Calculated properties

SbOCl (antimony chloride oxide) (P4/nmm) (same cell size and shape as SbOBr) was studied in rev-vdW-DF2, where its onset of strong absorption (10 per μm) equals 3.297 eV, its reflectance at 589 nm equals 22.44 %, its refractive index at 589 nm equals 2.800, its extinction coefficient at 589 nm equals 0.000, its refractive index at 193 nm equals 1.234 and its extinction coefficient at 193 nm equals 1.889.
InGaAl8As4P6 (Pm) was studied in r2SCAN, where its onset of strong absorption (10 per μm) equals 3.287 eV, its reflectance at 589 nm equals 27.07 %, its refractive index at 589 nm equals 3.169, its extinction coefficient at 589 nm equals 0.004, its refractive index at 193 nm equals 1.464 and its extinction coefficient at 193 nm equals 2.860.